Simulation summary

Within hybrid DFT (HSE06), a Sb substitutional on Sn next to an In substitutional on Sn (SbSn–InSn) in cassiterite (SnO2) (charge +1, spin 1/2, about Cs symmetry, nucleus: Sn with 6 O at 2.05 to 2.08 Å, 4.77 Å from the atom with the most spin, mean of 2 alike) (remark: the isotropic part lacks core polarization) is found to have a smallest-magnitude principal value of the ¹¹⁹Sn hyperfine tensor of 15.2 MHz, an intermediate-magnitude principal value of the ¹¹⁹Sn hyperfine tensor of 17.7 MHz and a largest-magnitude principal value of the ¹¹⁹Sn hyperfine tensor of 17.8 MHz.